Computed values

r2SCAN+rVV10 predicts that O1-NiO2 (P-3m1) (+1.12% shear strain between [11-20] and [1-100]) has a calculated minimum direct band gap of 1.327 eV.
LDA predicts that Mn₄CoPtNi₄ (P4/m) (remark: not the ground state; doubtful) has a mean atomic volume of 10.8 Å^3/atom.
PET-OMat-S (machine-learned potential) predicts that hexagonal WC (+3% strain applied along the [112̄0] axis) has a ΔE vs. the undeformed cell of 16.84 meV atom⁻¹ and a uniaxial tensile stress (negative in compression) of 15.99 GPa.
r²SCAN gives Mg₆WO₈ (Fm3̄m) an E_form of -2.66 eV per atom.
r²SCAN predicts that As₂InSe₄Cl (C2/m) has a bulk modulus K of 30 GPa.
PBEsol gives Ag₂CdGeSe₂Te₂ (P1) a density of 5.883 g/cm^3, a nearest-neighbor distance averaged over all atoms of 2.548 Å, a unit-cell parameter a of 7.438 Å, a unit-cell edge length b of 7.543 Å, a lattice parameter c of 8.663 Å and a mean bond length between the Cd site and its 3 nearest neighbours of 2.705 Å.
HSE06+D3(BJ) predicts that C₂H₁₂F₆N₆Ti (C2/m) (at a pressure of 8 GPa) (remark: without LO-TO splitting) has a highest optical phonon frequency at Γ of 3736 cm⁻¹.
r²SCAN predicts that Ga₃AlN₃P (R3m) has a mean atomic volume of 13.2 Å^3/atom.